[r2SCAN+rVV10] PtSeTe on MoSeS: interlayer adhesion energy = 16.32 meV Å⁻², interfacial distance = 3.524 Å, interface dipole barrier = -0.174 eV
[r²SCAN] zinc incorporated on aluminum, gallium or indium sites at the interface between In₀.₅Al₀.₅P and the In₀.₅Ga₀.₅P(001) substrate, 2D concentration of 0.78×10¹⁴ atoms per cm²: energy of segregation to the interface from within In₀.₅Ga₀.₅P = 0.04 eV, energy of segregation to the interface from within In₀.₅Al₀.₅P = -0.17 eV
[r²SCAN] S substituting for P at the TiN(001)/InP(001) interface, 2D concentration of 0.72×10¹⁴ atoms per cm² (remark: the reference site may not be converged; an idealized interface; this method failed its lab check on Si and Ge): energy of segregation to the interface from within InP = -1.21 eV
[r2SCAN+rVV10 with HSE06 band edges] BN (0001) (layered boron nitride type) covered by Cd (0001): Schottky barrier height for electrons = 2.60 eV
[r2SCAN+rVV10] double perovskite Ca₃WO₆ (010) on a tetragonal ZnSiAs₂ (110) substrate: work of separation W_sep = 1.41 J/m^2, smallest cross-interface atomic separation = 1.67 Å, potential step due to the interface dipole = -1.74 eV
[r2SCAN+rVV10] FeSi-type CoSi (001) covered by Al (111) (remark: this method failed its lab check): work of separation W_sep = 2.76 J/m^2, W_adh (upper limit 2 × metal surface energy) = 2.06 J/m^2, contact angle = 0 deg
[r²SCAN] (001)-oriented TiSi contact on (111)-oriented silicon, with arsenic substituted for silicon at the interface, 2D concentration of 1.95×10¹⁴ atoms per cm² (remark: the contact is strongly strained; an idealized interface; this method failed its lab check): dopant segregation energy (interface minus Si bulk) = -1.10 eV, energy of segregation to the interface from within TiSi = -0.71 eV, site energy inside TiSi with respect to that inside Si = -0.39 eV
[r2SCAN+rVV10] cubic FeCo (110) on a hexagonal MoSe₂ (0001) substrate: smallest cross-interface atomic separation = 2.44 Å, potential step due to the interface dipole = 0.36 eV